First-principles data

## gas-phase dissociative electron attachment e⁻ + PO(OMe) → P(OMe)⁻ + O
CCSD(T)//ωB97X-D3(BJ) results
remark: not checked against measurements
thermochemical threshold E<sub>th</sub>(0 K): 6.45 eV

## the gas-phase ion-pair formation e⁻ + GaF(OH)2 → GaF(OH)⁺ + OH⁻ + e⁻
CCSD(T)//ωB97X-D3(BJ) results
remark: not checked against measurements
thermochemical threshold E<sub>th</sub>(0 K): 11.09 eV